First-principles data

With r2SCAN, we obtain for GaIn₃Ca₂ (space group P3m1) an In 5s electron count per atom (filled states) of 1.1, a centre of gravity of the occupied In 5s states with respect to the Fermi energy of -6.29 eV, an In 5p electron count per atom (filled states) of 2.5, a centre of gravity of the occupied In 5p states with respect to the Fermi energy of -2.79 eV, a Ga 4s electron count per atom (filled states) of 1.2 and a centre of gravity of the occupied Ga 4s states with respect to the Fermi energy of -6.74 eV.
With r2SCAN, we obtain for bilayer perovskite Rh₂Sr₃O₇ a Rh 4d electron count per atom (filled states) of 7.0, a centre of gravity of the occupied Rh 4d states with respect to the Fermi energy of -3.56 eV, an O 2p electron count per atom (filled states) of 5.1 and a centre of gravity of the occupied O 2p states with respect to the Fermi energy of -3.24 eV.
With r2SCAN, we obtain for AlPdNi₄As (space group P4/mmm) a Ni 3d electron count per atom (filled states) of 8.9, a centre of gravity of the occupied Ni 3d states with respect to the Fermi energy of -1.95 eV, a Pd 4d electron count per atom (filled states) of 9.3, a centre of gravity of the occupied Pd 4d states with respect to the Fermi energy of -3.94 eV, an Al 3p electron count per atom (filled states) of 2.3 and a centre of gravity of the occupied Al 3p states with respect to the Fermi energy of -4.18 eV.
Calculations on Pb3MnBr8 (space group C222) with r²SCAN+U+rVV10 yield a Pb 6s electron count per atom (filled states) of 2.0, an occupied Pb 6s band centre relative to the VBM of -6.82 eV, a Pb 6p electron count per atom (filled states) of 1.4, a Mn 3d electron count per atom (filled states) of 5.2, an occupied Mn 3d band centre relative to the VBM of -3.54 eV and a Br 4p electron count per atom (filled states) of 5.4.